Ba2SiTe2Se2 (P21/m) by r2SCAN+rVV10 => shear modulus μ 15.6 GPa, Young's modulus 40.1 GPa, Poisson's ratio 0.28, crystal density 5.11 g/cm³, bulk modulus under hydrostatic loading 30.1 GPa, universal anisotropy index A^U 1.4
Ag2Zn4Ga5 intermetallic (C2/m) by DFT (r2SCAN) => volume per atom 17 Å3/atom
rubidium silicide RbSi (I4_1/acd) by DFT (r2SCAN) => shear modulus μ 10.0 GPa, Young's modulus 25.1 GPa, Poisson's ratio 0.26, crystal density 2.81 g/cm³, bulk modulus under hydrostatic loading 17.1 GPa, universal anisotropy index A^U 0.07
C11H16Cl2CuN4 (P-1) by r2SCAN+rVV10 => calculated smallest valence-to-conduction band separation at the same k-point 1.59 eV
CaY2HfP4 (P2/m) by DFT (r2SCAN) => Hf–P nearest-neighbor distance 2.68 Å, Y–P nearest-neighbor distance 2.77 Å, Ca–P nearest-neighbor distance 2.80 Å
C34H22S4 (C2/m) by r2SCAN+rVV10 => electron mass parallel to the c-axis 1.3 m0, effective electron mass in the b direction 8.8 m0, effective mass of electrons normal to the (100) plane 36 m0
barium zinc tin arsenide Ba2Zn2SnAs4 (C2/m) by r2SCAN+rVV10 => volume per atom 25 Å3/atom
CsH2PO3Se (Cm) by DFT (r2SCAN) => volume per atom 18 Å3/atom
NbNiRhIr intermetallic (Pmmm) by DFT (r2SCAN) => interband ε2 at 3 eV 33, interband ε2 at 5 eV 8.4
K2NiF4-type Rb2ZnF4 (I4/mmm) by DFT (r2SCAN) => rubidium 4p occupation number per atom 6.0, Rb 4p-band center vs. VBM (occupied states) -8.09 eV, zinc 3d occupation number per atom 10, Zn 3d-band center vs. VBM (occupied states) -3.12 eV, fluorine 2p occupation number per atom 5.8, F 2p-band center vs. VBM (occupied states) -2.13 eV
scandium titanium niobium nitride Sc3Ti2NbN6 (C2/m) by DFT (r2SCAN) => size of the Nb NMR quadrupolar coupling CQ 8.35 MHz, highest nuclear quadrupole resonance frequency of niobium 1.39 MHz
bismuth zinc titanium oxide Bi2ZnTiO6 (Amm2) by DFT (r2SCAN) => bismuth 6s occupation number per atom 1.7, Bi 6s-band center vs. VBM (occupied states) -8.09 eV, bismuth 6p occupation number per atom 1.4, Bi 6p-band center vs. VBM (occupied states) -3.19 eV, zinc 3d occupation number per atom 9.9, Zn 3d-band center vs. VBM (occupied states) -4.06 eV
Li5Ca9(BO3)7F2 (P1) by DFT (r2SCAN) => B–O nearest-neighbor distance 1.36 Å, Li–F nearest-neighbor distance 1.84 Å, Li–O nearest-neighbor distance 1.87 Å, Ca–O nearest-neighbor distance 2.29 Å
SrCa2Au intermetallic (Pnma) by DFT (r2SCAN) (remark: elastically unstable) => crystal density 4.30 g/cm³
lanthanum hafnium selenide LaHfSe3 (C2/m) by r2SCAN+rVV10 => lanthanum 5d occupation number per atom 1.9, lanthanum 4f occupation number per atom 0.2, La 4f-band center vs. EF (occupied states) -2.87 eV, hafnium 5d occupation number per atom 2.8, selenium 4p occupation number per atom 4.5, Se 4p-band center vs. EF (occupied states) -3.87 eV
VP4O12 (C2/c) by r2SCAN+U => P–O nearest-neighbor distance 1.45 Å, V–O nearest-neighbor distance 1.85 Å
magnesium rhodium aluminum germanide Mg2RhAl4Ge2 (I4/mmm) by DFT (r2SCAN) => mean imaginary part of the interband dielectric function from 800 to 2500 nm 13
Ni2PdBi4 intermetallic (C2/m) by DFT (r2SCAN) => absorption cross section per unit volume of a small sphere in water from 400 to 700 nm 15 μm²/μm³, absorption cross section per unit volume of a small sphere in water from 700 to 1350 nm 3.8 μm²/μm³
cesium potassium zinc antimonide CsK3ZnSb2 (P6_3/mmc) by r2SCAN+rVV10 => conduction-band effective mass 0.42 m0
C7H7ClN2 (Cc) by hybrid DFT (HSE06) => calculated smallest valence-to-conduction band separation at the same k-point 4.50 eV, calculated E_gap with SO coupling 4.35 eV
rubidium cadmium iron chloride RbCdFeCl5 (C2/c) by r2SCAN+U+rVV10 => total magnetic moment per atom 0.0 μB per atom
HgIn4P4S (R3m) by r2SCAN+rVV10 => bulk modulus 69 GPa
IrPt2Zn8 intermetallic (Immm) by DFT (r2SCAN) => reflectivity (450 nm) 47 %, reflectivity (550 nm) 56 %, reflectivity (633 nm) 59 %, reflectivity (650 nm) 61 %
CaPb2O2Br2 (C2/m) by r2SCAN+rVV10 shifted to the HSE06 gap => direct-transition absorption onset at α = 1 × 10⁴ cm⁻¹ 3.49 eV, calculated E_onset − Eg 0.10 eV, direct-transition absorption onset at α = 10 × 10⁴ cm⁻¹ 4.61 eV, α_dir(589 nm) 0.00 per μm, ideal solar cell efficiency for a 0.5 μm thick absorber with direct absorption only 1.2 %
CaYMg2Au4 intermetallic (R-3m) by DFT (r2SCAN) => interband ε2 at 0.5 eV 101, interband ε2 at 0.75 eV 54, interband ε2 at 1 eV 25, interband ε2 at 1.25 eV 12, interband ε2 at 1.5 eV 7.7, interband ε2 at 2 eV 5.5
Ag2Au9Zn intermetallic (P4/mmm) by DFT (r2SCAN) => interband ε2 at 3 eV 8.1, interband ε2 at 5 eV 4.4
Rb2KHgF6 (P-1) by DFT (r2SCAN) => average Bader volume of Rb 27.3 Å3, average Bader volume of K 18.6 Å3, average Bader volume of Hg 15.8 Å3, average Bader volume of F 17.2 Å3
titanium gallium antimonide Ti4GaSb (P4/mcc) by DFT (r2SCAN) => magnitude of the spin contribution to the titanium magnetic moment in the presence of SOC 0.57 μ_B
Sr3Pd7Au2 intermetallic (R-3m) by DFT (r2SCAN) => ρλ along the worst axis 29.1 ×10⁻¹⁶ Ω m²
indium neptunium bromide In2NpBr8 (C2/m) by r2SCAN+rVV10 => conduction-band effective mass 16.00 m0
yttrium magnesium telluride Y2MgTe3 (R-3c) by r2SCAN+rVV10 => unscreened free-carrier plasma energy ħω_p 2.90 eV, smallest principal value of unscreened ħω_p 2.68 eV, first (lowest) plasmon energy 15.95 eV, solar absorptivity of the opaque material 64 %, visible transmittance T_vis at a film thickness of 10 nm 76 %, width of the hyperbolic region 0.00 eV
C4H8CuN4O8 (C2/c) by r2SCAN+rVV10 => magnetic transition temperature from mean-field theory (MFT) 21 K, Curie-Weiss temperature θCW -21 K, spin wave (SW) bandwidth WSW 11 meV, largest spin-wave velocity 9.3 km s⁻¹